Calculations on Ga$_4$Al$_2$P$_3$As$_3$ (space group No. 8) with PET-OMat-S (machine-learned potential) yield a lowest zone-center optical phonon frequency (negative if imaginary) of 65.46 cm^-1.